Computed values

Crystal, System, Functional, Remark, Shortest bond from adsorbate O to surface Ta [Å]
adsorbed O₂ on the distorted bare c-TaN(100) surface, 0.65 intact molecules per nm², RPBE, "the thin slab distorts; the surface is metastable, as it has a lower form; at best metastable, as a reacted form is lower in r2SCAN+rVV10", 2.00